DFT results

Calculations on an adatom of H on free-standing monolayer ZrNCl (β) with DFT-HSE06 (remark: the same atoms are lower as another defect; such sites, shapes and spins missed their lab check) yield an elevation of the hydrogen atom above the sheet's outer plane of atoms with charge 0 of 3.50 Å, a QB(H) at q = 0 of 0.00 e, a net spin magnetic moment (q = -1) of 0.0 μ_B, a shortest H–Zr interatomic distance at charge -1 of 1.80 Å, an elevation of the hydrogen atom above the sheet's outer plane of atoms with charge -1 of 0.41 Å and a QB(H) at q = -1 of -0.45 e.